| Compound | Method | Result |
|---|---|---|
| SiH2OC(CH3)(CHC(CH3)(O)) on Mo(110) | rev-vdW-DF2 | minimum adsorbate–surface C–Mo distance 2.22 Å; minimum adsorbate–surface O–Mo distance 2.11 Å; minimum adsorbate–surface Si–Mo distance 2.55 Å; minimum adsorbate–surface H–Mo distance 1.89 Å; longest carbon-carbon bond length in the adsorbate 1.51 Å; longest C–O bond in the adsorbed species 1.47 Å |
| CH adsorbed on Mo/N-terminated β-Mo2N(001) | rev-vdW-DF2 | minimum adsorbate–surface C–Mo distance 2.21 Å; d(C–H) in the adsorbate 1.12 Å |